DFT results

a-InGaZnO4, In atom (bonded to 6 O; 2.48 Å from the defect) at interstitial H (charge +1; as a hydroxyl; nearest metals Zn at 2.2 Å, Zn at 2.4 Å, In at 2.5 Å, Ga at 2.7 Å and Ga at 2.8 Å)
functional: r²SCAN
remark: such values missed their lab check, which had only other elements; a learned potential made the glass
¹¹⁵In quadrupolar coupling constant C_Q: 88 MHz
electric field gradient asymmetry parameter: 0.28